First-principles data

When C2H2 on an amorphous HfO2 film surface with [OH] = 6.7 nm⁻² (molecular adsorption, coverage 0.84 nm⁻²) is calculated with r2SCAN+rVV10 (remark: one small patch, and a learned potential made the glass), the shortest bond from adsorbate C to surface Hf is 3.09 Å, the largest change in C-H bond length on adsorption is 0.009 Å and the largest change in C-C bond length on adsorption is 0.005 Å.